Computed values

DFT-r2SCAN gives Ni5ZnGa2 (space group Cmmm) a 3d orbital population per Ni atom (occupied states) of 8.9, a nickel 3d band centre (filled states only, Fermi level at zero) of -1.82 eV, a 3d orbital population per Zn atom (occupied states) of 9.9, a zinc 3d band centre (filled states only, Fermi level at zero) of -7.50 eV, a 4s orbital population per Ga atom (occupied states) of 1.3 and a gallium 4s band centre (filled states only, Fermi level at zero) of -7.41 eV.